Computed values

HfNbNi₂ intermetallic (Pmmn) by r2SCAN => net spin moment 0.0 Bohr magnetons per atom